First-principles data

otherwise clean Si(001)-2×1, band of the Ge-H stretch of GeH bonded to Ge and two Si (2 modes per cell) at the reacting site before the step H* + H* → H2(g) (at the two atoms of one dimer (Ge-H and Ge-H)), 2.4 nm² cell by r²SCAN+rVV10 (remark: not checked against measurements; this method's intensities are noisy on Si and Ge, and weak ones by twofold or more) => IR intensity per cell from the dynamic dipole normal to the surface 43 km/mol
β-Si3N4(0001) with 6.0 NH2 and 6.0 NH per nm², band of the rock of CH3 bonded to Si (mixed with the bend of NH bonded to two Si; the 3rd highest in wavenumber of 3 such; 2 modes per cell) at the reacting site after the step N-H* + SiMe3Cl → N-SiMe3* + HCl, 1.5 nm² cell by rev-vdW-DF2 (remark: not checked against measurements; the product may have lower forms; less sure, as it couples to atoms that were held) => IR intensity per cell from the dynamic dipole normal to the surface 1.8 km/mol
GaN(10-10), with one OH on each top Ga and one H on each top N, band of the antisymmetric Ga-N stretch of NH bonded to three Ga (mixed with the skeletal bend at NH bonded to three Ga; skeletal bend at Ga bonded to three N and O; 11 modes per cell), 1.0 nm² cell by PBEsol (remark: not checked against measurements; less sure, as it couples to atoms that were held) => IR intensity per cell from the dynamic dipole normal to the surface 0.7 km/mol
bare AlN(10-10), band of the rock of CH3 bonded to N (mixed with the umbrella of CH3 bonded to Si; the highest in wavenumber of 4 such; one mode per cell) at the reacting site after the step SiMe3(NMe2) → SiMe3* + NMe2*, simulation cell of 0.9 nm² by PBEsol (remark: not checked against measurements; the product may have lower forms) => IR intensity per cell from the dynamic dipole normal to the surface 31 km/mol
amorphous SiO2 with 4.1 OH per nm², band of the C-H stretch of CH2 bonded to C and N (the lower in wavenumber of 2 such; one mode per cell) at the reacting site before the step O-H* + O-Hf(NEtMe)3* → (O)2Hf(NEtMe)2* + HNEtMe (earlier: Hf(NEtMe)4 binds at O-H and loses NEtMe as HNEtMe), 1.5 nm² cell by rev-vdW-DF2 (remark: not checked against measurements; one small patch, and a learned potential made the glass) => IR intensity per cell from the dynamic dipole normal to the surface 22 km/mol
hydroxylated monoclinic HfO2(-111), with 2.3 terminal OH and 2.3 bridging OH per nm², band of the O-H stretch of hydrogen-bonded OH bonded to two Hf (one mode per cell) at the reacting site after the step O-H* + HfCl4 → O-HfCl3* + HCl, 1.3 nm² cell by rev-vdW-DF2 (remark: not checked against measurements; the product may have lower forms) => IR intensity per cell from the dynamic dipole normal to the surface 26 km/mol
hydroxylated wurtzite ZnO(10-10) slab bearing 3.0 terminal OH groups, 3.0 bridging OH groups and 3.0 H2O molecules per square nanometer, band of the O-H stretch of OH bonded to Zn (4 modes per cell), simulation cell of 1.3 nm² by PBEsol (remark: not checked against measurements) => IR intensity per cell from the dynamic dipole normal to the surface 53 km/mol
hydroxyl-terminated α-Al2O3(0001) (15.3 μ-OH/nm²), band of the bend of OH bonded to two Al (the 3rd highest in wavenumber of 4 such; 4 modes per cell) at the reacting site after the step O-H* + O-MoF5* → (O)2MoF4* + HF (earlier: MoF6 binds at O-H and loses F as HF), simulation cell of 1.4 nm² by PBEsol (remark: not checked against measurements; the product may have lower forms) => IR intensity per cell from the dynamic dipole normal to the surface 100 km/mol
Ga2O3(010) (β phase, hydroxylated, terminal OH 5.8/nm², bridging OH 5.8/nm²), band of the bend of OH bonded to Ga (mixed with the bend of OH bonded to two Ga; the 4th highest in wavenumber of 4 such; 2 modes per cell), simulation cell of 1.4 nm² by PBEsol (remark: not checked against measurements; rough, from few k-points) => infrared intensity per cell, sum of the two in-plane polarizations 78 km/mol
H-terminated Ge(100)-(2×1) (one H per dimer atom), band of the antisymmetric C-H stretch of CH3 bonded to Si (6 modes per cell) at the reacting site after the step Ge-H* + SiMe3(NMe2) → Ge-SiMe3* + HNMe2, simulation cell of 1.3 nm² by rev-vdW-DF2 (remark: not checked against measurements; the product may have lower forms) => IR intensity per cell from the dynamic dipole normal to the surface 12 km/mol
bare Ru(0001), band of the in-plane vibration of H bonded to three Ru (the higher in wavenumber of 2 such; one mode per cell) at the reacting site before the step Me* + H* → CH4 (earlier: CH4 dissociates at a bond to H), 1.0 nm² cell by PBEsol (remark: not checked against measurements) => IR intensity per cell from the dynamic dipole normal to the surface 0.0 km/mol
clean Si0.25Ge0.75(001)-2×1, band of the antisymmetric Si-H stretch of SiH2 bonded to two Si (one mode per cell) at the reacting site after the step Si2H6(g) → Si2H5* + H* (at the two atoms of one dimer (bare Si and bare Si)), simulation cell of 2.5 nm² by PBEsol (remark: not checked against measurements; the product may have lower forms) => IR intensity per cell from the dynamic dipole normal to the surface 0.2 km/mol
clean Si0.75Ge0.25(001)-2×1, band of the wag of SiH2 bonded to Si (mixed with the wag of H bonded to two Si; one mode per cell) at the reacting site after the step Si2H6(g) → Si2H5* + H* (at the two atoms of one dimer (bare Si and bare Si)), simulation cell of 2.4 nm² by PBEsol (remark: not checked against measurements; the product may have lower forms) => IR intensity per cell from the dynamic dipole normal to the surface 19 km/mol